Simulation summary

Q: What does r2SCAN+rVV10 give for Ba1 Rb1 S4 Ta1 (P21/m, no. 11)?
A: The nearest neighbours (Ta–S) is 2.26 Å, the nearest neighbours (Ba–S) is 3.16 Å and the nearest neighbours (Rb–S) is 3.38 Å.

Q: What does r²SCAN give for Co4 Hf1 Sn6 (I-42m, no. 121)?
A: The sizes of spin moments (with spin-orbit coupling, Co) is 0.24 μB and the net spin moment (with spin-orbit coupling) is 0.78 μB per formula unit.

Q: What does r2SCAN+rVV10 give for Ba1 Pd2 Se4 (P21/m, no. 11)?
A: The hole mass (along a) is 0.83 m_e, the hole mass (along b) is 1.1 m_e and the hole mass (normal to the ab plane) is 4.1 m_e.

Task: estimate the r2SCAN+rVV10 result for K4HgP2 (R-3m).
Answer: mean electron mass 0.32 electron masses

Q: What does r2SCAN+rVV10 give for Ba3Pt2Zn2As4 (P-3m1)?
A: The states at the Fermi level is 0.46 per eV per atom.

Q: What does r2SCAN+rVV10 give for CaHBr (Cmcm)?
A: The energy above hull is 17 meV/atom, the cohesive energy is 3.54 eV/atom and the density is 3.19 g/cm³.
Experimentally, CaHBr (PbFCl type, P4/nmm) has a density of 3.41 g/cm³.

Task: estimate the r2SCAN+U result for Mn1 O5 Sr2 Y1 (Cmc21, no. 36).
Answer: mean electron mass 3.40 electron masses

Q: What does r²SCAN give for Ni1 Pt2 Ru2 (I4/mmm, no. 139)?
A: The interband ε2 (0.5 eV) is 161, the interband ε2 (0.75 eV) is 102, the interband ε2 (1 eV) is 80, the interband ε2 (1.25 eV) is 58, the interband ε2 (1.5 eV) is 53 and the interband ε2 (2 eV) is 37.

Task: estimate the r²SCAN result for Fe2 Mg1 Pd8 (C2/m, no. 12) (remark: metallic, and in good metals electrons carry most of the heat).
Answer: bulk over shear modulus 2.96, longitudinal sound speed 4.80 km/s, transverse sound speed 2.32 km/s, mean sound speed 2.60 km/s, Debye temperature 316 K and minimum lattice thermal conductivity 0.88 W/(m K)

Q: What does r2SCAN+rVV10 give for Eu1 Ge1 S3 (P-1, no. 2)?
A: The electrons per atom (filled shells, Eu 5d) is 1.3, the electrons per atom (filled shells, Eu 4f) is 6.9, the band centre from the valence band top (filled shells, Eu 4f) is -0.15 eV, the electrons per atom (filled shells, Ge 4s) is 1.2, the band centre from the valence band top (filled shells, Ge 4s) is -11.91 eV and the electrons per atom (filled shells, Ge 4p) is 2.1.

Q: What does r²SCAN give for BiCuF5 (C2/c)?
A: The electron density of states mass is 10 m_e, the effective density of conduction states at 300 K is 8.1e+20 per cm³, the distance to the next conduction band of its spin is 0.00 eV, the hole mass is 6.9 m_e, the hole density of states mass is 9.9 m_e and the effective density of valence states at 300 K is 7.8e+20 per cm³.

Task: estimate the r²SCAN result for Ag2 Ba1 Ni3 (P6/mmm, no. 191).
Answer: absorption of a small sphere in water (400 to 700 nm) 19 μm²/μm³ and absorption of a small sphere in water (700 to 1350 nm) 5.0 μm²/μm³